Simulation summary

At the DD-r²SCAN level, interstitial Ti in wurtzite GaN [P63mc] (net spin 1 μB at charge +3 and 2 μB at charge +2) shows a mass-weighted displacement ΔQ between the charge states (+3/+2) of 7.29 amu^½ Å and a largest displacement of an atom between the charge states (+3/+2) of 0.73 Å.